DFT results

Crystal & Space group & Functional & Result \\
\hline
CaMnTeO6 & #163 & r2SCAN+U & energy above the convex hull 0.0 meV/atom; density ρ 4.74 g/cm^3; E_form (SOC) -2.046 eV per atom \\
AuInS2 & #49 & r2SCAN+rVV10 & incompressibility 30 GPa \\
Ba3PdZn & #11 & r²SCAN & single-crystal elastic constant C11 27.7 GPa; single-crystal elastic constant C12 14.6 GPa; single-crystal elastic constant C13 12.6 GPa; single-crystal elastic constant C22 39.1 GPa; single-crystal elastic constant C23 14.1 GPa; single-crystal elastic constant C33 15.4 GPa \\
Mg6Pt2Ga & #71 & r²SCAN & cell volume per atom 19.7 Å3/atom \\
YZr2Cu6 & P6/mmm & r²SCAN & bulk resistivity times mean free path along the axis where the product is largest 13.0 ×10⁻¹⁶ Ω m² \\
CsK2NpO4 & #12 & r2SCAN+U & average Bader volume of Cs 34.0 Å³; average Bader volume of K 20.3 Å³; average Bader volume of Np 16.0 Å³; average Bader volume of O 16.6 Å³ \\
PrOF & #166 & r²SCAN & electric field gradient Vzz at O -0.34 ×10²¹ V/m²; O quadrupolar asymmetry parameter ηQ 0.00; abs(CQ) for O 0.213 MHz; frequency of the uppermost O NQR line 0.064 MHz; electric field gradient Vzz at F 0.72 ×10²¹ V/m²; F quadrupolar asymmetry parameter ηQ 0.00 \\
Cs3Ag2HgCl9 & #164 & r2SCAN+rVV10 & n(Cs 5p) per atom summed over filled states 6.0; centroid of the occupied Cs 5p PDOS (EF = 0) -6.74 eV; n(Ag 4d) per atom summed over filled states 9.6; centroid of the occupied Ag 4d PDOS (EF = 0) -3.44 eV; n(Hg 5d) per atom summed over filled states 9.9; centroid of the occupied Hg 5d PDOS (EF = 0) -6.25 eV \\
CeVOTe2 & #12 & r²SCAN & cell volume per atom 22.6 Å3/atom \\
MgTaVO6 & #102 & r²SCAN & electron band mass 2.50 m0 \\
Mg2Cu2Al3 & #12 & r²SCAN & imaginary part of the interband dielectric function at 0.5 eV 42; imaginary part of the interband dielectric function at 0.75 eV 45; imaginary part of the interband dielectric function at 1 eV 38; imaginary part of the interband dielectric function at 1.25 eV 29; imaginary part of the interband dielectric function at 1.5 eV 29; imaginary part of the interband dielectric function at 2 eV 28 \\
Ba2SrCu2 & #127 & r²SCAN & wavelength of the reflectance dip 430 nm; minimum reflectance of the dip 43 % \\
CmPt2Sn & P63/mmc & r²SCAN & occupation number n_6d per Cm atom 2.2; centre of gravity of the filled curium 6d states with respect to the Fermi energy -3.13 eV; occupation number n_5f per Cm atom 7.1; centre of gravity of the filled curium 5f states with respect to the Fermi energy -3.20 eV; n(Pt 5d) per atom summed over filled states 9.0; centroid of the occupied Pt 5d PDOS (EF = 0) -3.40 eV \\
Ta4IrC2 & #63 & r²SCAN & shortest Ta–C distance 2.19 Å; shortest Ta–Ir distance 2.60 Å \\
MnN4H8Cl2 & #12 & r2SCAN+rVV10 & modulus of elasticity in shear 14.6 GPa; Young's modulus 37.5 GPa; lateral contraction ratio ν 0.28; density ρ 2.19 g/cm^3; bulk modulus −V(∂P/∂V) 28.2 GPa; AU 0.63 \\
Sc5Mo2C7 & #65 & r²SCAN & Sc-3d N(EF) per eV per Sc atom 0.23; Mo-4d N(EF) per eV per Mo atom 0.51; C-2p N(EF) per eV per C atom 0.067 \\